{"formula": "isolated Ir atom on a MoS2 monolayer under 1.5% in-plane biaxial tensile strain", "xc": "r²SCAN+rVV10", "remark": "this method missed its lab check on metal adatoms", "Eb of the adatom relative to the free atom (negative = bound) [eV]": -3.280}
{"formula": "one Re adatom on Si(111):F (one F on each surface Si)", "xc": "rev-vdW-DF2", "remark": "the same calculation in r2SCAN+rVV10 missed its lab check on metal adatoms; the adatom is metastable, as it's lower once it enters or rearranges the surface; an idealized termination", "Eb of the adatom relative to the free atom (negative = bound) [eV]": -4.079}
{"formula": "isolated Ge adatom on the bare Si–O–Si-reconstructed α-quartz SiO2(0001) slab", "xc": "rev-vdW-DF2", "remark": "not checked against measurements", "Eb of the adatom relative to the free atom (negative = bound) [eV]": -0.353}
{"formula": "lone Ti ad-atom on Pd(100)", "xc": "RPBE", "remark": "the same calculation in r2SCAN+rVV10 missed its lab check on metal adatoms; the adatom is metastable, as it's lower once it enters or rearranges the surface; the program warned about an electronic state; the slab's magnetism may be an artefact", "Eb of the adatom relative to the free atom (negative = bound) [eV]": -6.397}